First-principles data

* sinoite (disilicon dinitride oxide), K_i diffusion, path: the lowest for long-range travel along one line, charge +1: HSE06 (remark: not checked against measurements) lowest principal value of the saddle's elastic dipole less the ground state's orientation average (positive if it expands the crystal) -4.9 eV, middle principal value of the saddle's elastic dipole less the ground state's orientation average (positive if it expands the crystal) -0.6 eV, highest principal value of the saddle's elastic dipole less the ground state's orientation average (positive if it expands the crystal) 8.4 eV